Calculated properties

[rev-vdW-DF2] Sc-Au-Cu compound Sc3Au2Cu (space group P4/mmm), (110) surface, 11.7 Å film (remark: doubtful: it includes the strain energy of another functional's geometry): surface energy γ = 1.36 J/m2